Calculated properties

MoNi2Pt (Pmm2, No. 25) by r²SCAN -> crystallographic density D_x 13.10 g/cm^3, average nearest-neighbor distance 2.453 angstrom, lattice parameter along the a axis 2.681 angstrom, lattice constant b 3.733 angstrom, c 5.174 angstrom, shortest interatomic distance involving Pt 2.525 angstrom
Hg2SSe4TeZn4 (C2, No. 5), +3.6% shear deformation between [100] and [010] by PET-MAD-S 1.6 (machine-learned potential) -> energy difference ΔE with respect to the unstrained lattice 3.162 meV/atom, shear stress σ_s 1.098 GPa
Pb3Sc4O9 (R-3), on the lattice of Ba3Sc4O9 by M06-SX -> calculated energy gap 3.6 eV
TiZnBi (I4/mmm), +5.4% shear strain between [110] and [001] by PBEsol+DMFT -> calculated energy gap 0.0 eV
Ga2InP3 (Imm2, No. 44) by PET-OMAD-S (machine-learned potential) -> mean atomic volume 22 Å³ per atom
Cu2Si (Fm-3m, No. 225) by HSE06 -> minimum optical phonon frequency ω_min at the Γ point (imaginary modes negative) 154.9 cm⁻¹
GaTaO4 (F-43m) by PBEsol -> mean atomic volume 25 Å³ per atom
AgBaPdSr (Amm2, No. 38), (001) biaxial strain, ε = -2% by PBEsol -> minimum optical phonon frequency ω_min at the Γ point (imaginary modes negative) 64.90 cm⁻¹
CsK3BeBi2 (R3m) by r²SCAN -> mean atomic volume 45 Å³ per atom
BiSbTe6Y2 (Pm, No. 6) by GLLB-SC -> average electron effective mass 0.56 m₀
CaNiRuSi2 (I-4m2, No. 119) by HSE06 -> minimum optical phonon frequency ω_min at the Γ point (imaginary modes negative) 196.5 cm⁻¹
Bi2O6SrZr (R3, No. 146), at 8 GPa by r2SCAN+D3(BJ)-ATM (remark: without LO-TO splitting) -> ω_max(Γ) 655 cm⁻¹
inverse Heusler Mn2RuSn (F-43m, No. 216), (111) biaxial strain, ε = -1% by r2SCAN+rVV10 -> total magnetic moment per atom 2.0 μ_B/atom
FeIrPt2 (Pmmm, No. 47) by MN15-L (remark: not the ground state) -> DOS near E_F (about ±0.2 eV) 0.853 states/eV per atom, average band velocity magnitude at E_F 3.510 10⁵ m/s, spin polarisation in the vicinity of the Fermi level -10.47 %, largest local magnetic moment (spin contribution) 3.483 Bohr magnetons
CuMoTi2 (P4/mmm, No. 123), at the lattice parameters of Ti2MoAl by HSE06 -> calculated energy gap 0.0 eV
HfMg3N6Zr2 (C2/m, No. 12) by r²SCAN -> formation energy -1.6 eV per atom
OZn (P6_3mc, No. 186) by PBEsol (remark: doubtful) -> total (electronic + ionic) dielectric constant 11; vs measured: OZn (wurtzite, P63mc): static permittivity = 8.5 (averaged)
GeMo4Sc4Sn3 (I4mm, No. 107), at the lattice parameters of Sc4Nb4Sn3Ge by HSE12s+SOC -> DOS near E_F (about ±0.4 eV) 0.705 states/eV per atom
SrCaPt3Zn (R3m), +0.75% uniaxial strain along [1-100] by r²SCAN -> minimum optical phonon frequency ω_min at the Γ point (imaginary modes negative) 75.71 cm⁻¹
CdIn2Y (C2/m, No. 12) by HSEsol+SOC -> DOS near E_F (about ±0.4 eV) 0.298 states/eV per atom
Fe3Co4Ge (P4/mmm) by PET-OMat-S (machine-learned potential) -> mean atomic volume 12 Å³ per atom
Ag2GeO6Te (R3, No. 146) by MACE-MPA-0 (machine-learned potential) -> minimum optical phonon frequency ω_min at the Γ point (imaginary modes negative) 71.99 cm⁻¹
Cu2LuMg (Fm-3m, No. 225) by HSE06 -> formation energy -0.2 eV per atom
NaO (P63/mmc) by RPA@r2SCAN -> formation energy -1.3 eV per atom; vs measured: Na2O2 (hexagonal, P-62m): formation enthalpy = -513.2 kJ/mol, or -1.33 eV/atom (298 K)